DFT results

Nd2HgO4 in #12, (100) surface, O termination above O and NdHg
functional: r²SCAN
remark: 4f levels left out
calculated surface bandgap E_g: 2.79 eV

Cd3BeTe4 in P-43m, Cd on Te's site, in the growth that favours it most
functional: r2SCAN+rVV10 with HSE06 band edges
E_f(q = +2, E_F = E_VBM): 0.57 eV
E_f(q = +1, E_F = E_VBM): 1.36 eV
E_f(q = 0, E_F = E_VBM): 2.19 eV
E_f(q = -1, E_F = E_VBM): 3.83 eV
E_f(q = -2, E_F = E_VBM): 5.80 eV
E_f(q = -3, E_F = E_VBM): 8.83 eV

SnSe0.25S0.75 in #62, randomly mixed alloy
functional: r2SCAN+rVV10
E_form: -0.51 eV/atom

Hg2CdZnS4 in #121, Hg vacancy, under the most favorable growth conditions for the defect
functional: r2SCAN with HSE06 band edges
remark: further charges may be stable
E_f(q = +4, E_F = E_VBM): 0.91 eV
E_f(q = +2, E_F = E_VBM): 0.97 eV
E_f(q = 0, E_F = E_VBM): 1.91 eV
E_f(q = -2, E_F = E_VBM): 3.27 eV

Ba3Bi2Se6 in #12, (010) surface, Ba3Bi2Se6 termination above Ba3Bi2Se6
functional: r2SCAN+rVV10
Δz of surface Bi (positive away from the slab center): -0.40 Å

Sr0.3Ba2.7V2O8 in R-3m, random alloy
functional: r²SCAN
cell volume per atom: 15.7 A^3/atom

K2FeP2O7 in #113, (100) surface, O termination above K, from the bulk band edges
functional: HSE
electron affinity: 1.59 eV

AgCuHgSiS4 in #82, La at the Hg position
functional: HSE
trap level E_t − E_v (+/0): 1.45 eV
trap depth E_c − E_t (+/0): 0.01 eV

diamond-cubic Ge, (111) surface, Ge termination above Ge
functional: r²SCAN
WF: 4.75 eV
measured: work function 4.8 eV (single crystal, (111) face, p-type)

MgO in #225, B at the Mg position next to Al at the Mg position
functional: r²SCAN
remark: Al_Mg–B_Mg can rearrange into a lower defect
trap level E_t − E_v (2+/+): 4.48 eV

LaPt3Ga4 in #123, (102) surface, Ga termination above PtGa
functional: r²SCAN
Δz of surface Ga (positive away from the slab center): -0.17 Å

Sr3Ir2C in C2/c, (111) surface, ending in Sr over Sr and Sr
functional: r²SCAN
WF: 2.29 eV

WNiP in #189, paired Ni-on-W and W-on-Ni antisites, charge: 0
functional: r²SCAN
total energy change on exchanging the positions of two nearby atoms: 0.87 eV

Ba3Au4Ga4 in #71, (010) surface, Ba3Au4Ga4 termination above Ba3Au4Ga4
functional: r²SCAN
surface energy σ: 0.73 J/m^2

Cd2(SO4)(OH)2 in C2/c, interstitial Cd
functional: r2SCAN with HSE06 band edges
remark: further charges may be stable
zero-phonon transition energy for hole capture by the q = 0 defect: 3.32 eV
structural relaxation energy after a defect of charge 0 captures a hole: 1.36 eV
mean energy of the phonons coupled to hole capture by a centre of charge 0: 50 meV
ΔE_b (classical, nonradiative hole capture, q = 0): 0.71 eV
PL band maximum ħω_max for radiative capture of a VBM hole in charge state 0: 1.96 eV
emission FWHM at room temperature for hole capture in charge state 0: 0.71 eV

marcasite-type RuP2 in Pnnm, N on P's site, in the growth that favours it most
functional: r2SCAN with HSE06 band edges
remark: further charges may be stable
E_f(q = 0, E_F = E_VBM): 2.66 eV
E_f(q = -1, E_F = E_VBM): 4.24 eV
E_f(q = -2, E_F = E_VBM): 5.59 eV

ordered ZnTe0.2Se0.8 in #119, Zn vacancy, atomic position 4e: 0, 0, 0.19
functional: r2SCAN with HSE06 band edges
remark: further charges may be stable
number of unpaired electrons per defect of charge -1: 1
number of unpaired electrons per defect of charge -2: 0.00

14H-SiC, (10-10) surface, Si2C2 (out of Si5C5) termination above Si4C4 (out of Si5C5) and Si4C4
functional: r²SCAN
WF: 4.84 eV
measured: SiC (phase not stated): work function 4.4 eV

Li7Nb8O24 in P1, (001) surface, ending in O over O, O and 2 Nb, from the bulk band edges
functional: r²SCAN
electron affinity: 6.32 eV

ordered CdI0.5Br1.5 in #12
functional: r2SCAN+rVV10
layer exfoliation energy: 11.3 meV/Å²
exfoliation energy: 54 meV atom⁻¹
exfoliation energy for a more favorable stacking order: 11.6 meV/Å²

monoclinic ZrO2, H at the O position, Wyckoff site 4e at 0.43, 0.17, 0.66, growth conditions giving the lowest defect formation energy
functional: r2SCAN with HSE06 band edges
E_f(q = +1, E_F = E_VBM): -3.60 eV
E_f(q = 0, E_F = E_VBM): 1.01 eV
E_f(q = -1, E_F = E_VBM): 6.12 eV

Ba2As in I4/mmm, (110) surface, ending in half a plane of Ba over BaAs
functional: r2SCAN+rVV10
surface energy σ: 0.37 J/m^2

RbSn2(PO4)3 in R-3, Rb vacancy, site 3a at 0 0 0
functional: r2SCAN with HSE06 band edges
remark: further charges may be stable
ZPL energy for electron capture by the 0 charge state: 4.14 eV
structural relaxation energy after a defect of charge 0 captures an electron: 1.43 eV
average phonon energy ⟨ħω⟩ for electron trapping at a defect of charge 0: 82 meV
S (Huang–Rhys, lower bound) for e⁻ capture at q = 0: 17.5
configuration-coordinate crossing-point barrier for electron capture by the 0 charge state: 1.27 eV
luminescence band maximum for radiative capture of an electron by the defect with charge 0: 2.70 eV

CdZnS2 in Cm, (010) surface, ending in CdZnS2 over CdZnS2
functional: r²SCAN
surface energy σ: 0.47 J/m^2

BaSi7P10 in P1, P vacancy, site 1a at 0.54 0.17 0.91, in the growth that favours it most
functional: r2SCAN with HSE06 band edges
E_f(q = +1, E_F = E_VBM): 0.51 eV
E_f(q = 0, E_F = E_VBM): 1.25 eV
E_f(q = -1, E_F = E_VBM): 2.39 eV

CaNbO3 in Pnma, (010) surface, ending in CaO over O
functional: r²SCAN
WF: 1.64 eV

cubic Laves phase HfW2, (111) surface, half a plane of W termination above Hf
functional: r²SCAN
mean in-plane tensile surface stress: 1.7 N/m

V2O5 in #62, Cr at the vanadium position, Wyckoff position 4c at (0.37, 0.25, 0.02)
functional: r2SCAN+rVV10 with HSE06 band edges
remark: further charges may be stable
ZPL energy for electron capture by the +1 charge state: 1.96 eV
structural relaxation energy after a defect of charge +1 captures an electron: 0.71 eV
average phonon energy ⟨ħω⟩ for electron trapping at a defect of charge +1: 77 meV
S (Huang–Rhys, lower bound) for e⁻ capture at q = +1: 9.2
configuration-coordinate crossing-point barrier for electron capture by the +1 charge state: 0.55 eV
luminescence band maximum for radiative capture of an electron by the defect with charge +1: 1.25 eV

ZrSi0.65Ge0.35O4 in #88, randomly mixed alloy
functional: r²SCAN
E_form: -3.16 eV/atom

Y(SeO3)F in #11, C at the O position, Wyckoff site 2e at 0.08, 0.25, 0.48, growth conditions giving the lowest defect formation energy
functional: r2SCAN with HSE06 band edges
remark: further charges may be stable
energy of defect formation with the Fermi level at the gap centre: 7.12 eV

Ag2HgSiS4 in #121, (001) surface, half a plane of Ag termination above 2 S, from the bulk band edges
functional: HSE
ionization potential: 5.62 eV

CaNiAs in P-6m2, (10-10) surface, ending in Ni over As
functional: r²SCAN
WF: 4.42 eV